First-principles data

I41/amd Sn(110) on R32 Ni3S2(10-11)
functional: r2SCAN+rVV10
interfacial work of separation: 1.25 J m-2
minimum atom–atom distance between film and substrate: 2.57 angstrom
Φ(Sn) − Φ(Ni3S2): -0.136 eV

cubic NaI(100)/trigonal Te(10-10) interface
functional: r2SCAN+rVV10
interfacial work of separation: 0.218 J m-2
minimum atom–atom distance between film and substrate: 3.41 angstrom
potential step due to the interface dipole: -0.0520 eV

MoCoTeO6 bilayer
functional: r2SCAN+rVV10
work of adhesion: 0.542 J m-2
interlayer sliding stiffness: 47.4 GPa/nm
z_min(upper-layer nuclei) − z_max(lower-layer nuclei): 1.27 angstrom

tetragonal ZrO2(100)/tetragonal CuAlS2(110) interface
functional: r2SCAN+rVV10
interfacial work of separation: 1.76 J m-2
minimum atom–atom distance between film and substrate: 1.83 angstrom
potential step due to the interface dipole: -2.94 eV

tetragonal TlInTe2(110)/monoclinic HfO2(11-1) interface
functional: r2SCAN+rVV10
interfacial work of separation: 0.472 J m-2
minimum atom–atom distance between film and substrate: 2.62 angstrom
potential step due to the interface dipole: -0.434 eV

rhombohedral IrF3(0001)/rhombohedral InF3(0001) interface
functional: r2SCAN+rVV10
interfacial work of separation: 1.88 J m-2
minimum atom–atom distance between film and substrate: 2.01 angstrom
potential step due to the interface dipole: 1.21 eV

InSe(0001) [P63/mmc]/hexagonal Al5C3N(0001) interface
functional: r2SCAN+rVV10
interfacial work of separation: 0.326 J m-2
minimum atom–atom distance between film and substrate: 3.16 angstrom
potential step due to the interface dipole: 0.100 eV

cubic Cu15Si4(100)/orthorhombic AuSn4(010) interface
functional: r2SCAN+rVV10
interfacial work of separation: 1.67 J m-2
minimum atom–atom distance between film and substrate: 2.64 angstrom
Φ(Cu15Si4) − Φ(AuSn4): 0.430 eV

P63/mmc Sc2O2S(0001) on F-43m CdTe(111)B
functional: r2SCAN+rVV10
interfacial work of separation: 0.420 J m-2
minimum atom–atom distance between film and substrate: 2.21 angstrom
potential step due to the interface dipole: -0.393 eV

hexagonal Ta2AlC(0001)/cubic Au(111) interface
functional: r2SCAN+rVV10
interfacial work of separation: 4.12 J m-2
minimum atom–atom distance between film and substrate: 2.67 angstrom
Φ(Ta2AlC) − Φ(Au): -0.0487 eV

Mo(110) bonded to LiF(110)
functional: r2SCAN+rVV10
remark: this method failed a lab check: a work of adhesion's change between two substrates
interfacial work of separation: 0.710 J m-2
interfacial work of adhesion (bounded above by 2γ of the metal): 0.714 J m-2
Young–Dupré contact angle: 142 degrees

Fm-3m Ag(100) on I4/mcm Ba3TiS5(001)
functional: r2SCAN+rVV10
remark: this method failed a lab check: work of separation
interfacial work of separation: 0.820 J m-2

rhombohedral SrNiF6(10-10)/rhombohedral LaCuO2(01-12) interface
functional: r2SCAN+rVV10
interfacial work of separation: 1.09 J m-2
minimum atom–atom distance between film and substrate: 2.16 angstrom
potential step due to the interface dipole: 2.90 eV

I4/mcm Mo2B(101) on F-43m GaSb(110)
functional: r2SCAN+rVV10
remark: this method failed a lab check: work of separation
interfacial work of separation: 2.67 J m-2

hexagonal Tc(0001)/monoclinic Al2Ge2O7(110) interface, coincidence cell 2
functional: r2SCAN+rVV10
remark: this method failed a lab check: work of separation
interfacial work of separation: 1.62 J m-2

tetragonal Sn(101)/cubic LuRh2(110) interface
functional: r2SCAN+rVV10
interfacial work of separation: 3.10 J m-2
minimum atom–atom distance between film and substrate: 2.63 angstrom
Φ(Sn) − Φ(LuRh2): 0.0151 eV

rhombohedral KYS2(0001)/rhombohedral NaYS2(0001) interface
functional: r2SCAN+rVV10
interfacial work of separation: 1.32 J m-2
minimum atom–atom distance between film and substrate: 2.99 angstrom
potential step due to the interface dipole: -1.57 eV

cubic GaAs(111)B/InSe(0001) [P63/mmc] interface
functional: r2SCAN+rVV10
interfacial work of separation: 0.342 J m-2
minimum atom–atom distance between film and substrate: 2.53 angstrom
potential step due to the interface dipole: 0.553 eV

cubic CoSi(100)/trigonal CaCd2P2(0001) interface
functional: r2SCAN+rVV10
remark: this method failed a lab check: work of separation
interfacial work of separation: 1.39 J m-2

cubic Cu(111)/monoclinic PrCuS2(001) interface
functional: r2SCAN+rVV10
remark: this method failed a lab check: work of separation
interfacial work of separation: 1.31 J m-2

hexagonal PtSn(10-10)/hexagonal Mg(0001) interface
functional: r2SCAN+rVV10
interfacial work of separation: 1.60 J m-2
minimum atom–atom distance between film and substrate: 2.74 angstrom
Φ(PtSn) − Φ(Mg): 0.663 eV

cubic CaTe(100)/orthorhombic Si2N2O(110) interface
functional: r2SCAN+rVV10
interfacial work of separation: 0.887 J m-2
minimum atom–atom distance between film and substrate: 2.34 angstrom
potential step due to the interface dipole: -0.882 eV

C2/m NbSb2(001) on I-42d MgSiAs2(110)
functional: r2SCAN+rVV10
remark: this method failed a lab check: work of separation
interfacial work of separation: 1.84 J m-2

orthorhombic CuSe2(001)/orthorhombic HfTe5(021) interface
functional: r2SCAN+rVV10
interfacial work of separation: 0.281 J m-2
minimum atom–atom distance between film and substrate: 2.70 angstrom
Φ(CuSe2) − Φ(HfTe5): 0.652 eV